Computed values

Compound	Symmetry	System	Theory	Remark	Result
RuIr3Co3	P63/m	neutral Ir vacancy, 28 atoms per supercell	HISS	doubtful	net spin moment of the cell 41.5 μB
ilmenite NiTiO3	R-3	substitutional Pb impurity at the Ni site, substituted fraction x = 1/8	OFR2	not the ground state	net spin moment of the cell 14 μB; largest spin moment on one atom 1.586 μB
Cd3ZnS2Te2	P3m1	neutral Zn vacancy, 32 atoms per supercell	DFT (LDA)	doubtful	net spin moment of the cell 0.213 μB; largest spin moment on one atom 0.080 μB
delafossite YCuO2	R-3m	substitutional H impurity at the O site, substituted fraction x = 1/14	DFT-PBEsol	doubtful	net spin moment of the cell 0.323 μB; largest spin moment on one atom 0.007 μB